Simulation summary

formula, functional, remark, enthalpy of reaction at 298 K [kJ/mol]
gas-phase abstraction ScCp2Cl + H → ScCp2 + HCl, r²SCAN-D4//ωB97X-D3(BJ), the same calculation in ωB97M-V missed its lab check on transition metals' reaction enthalpies, 62.1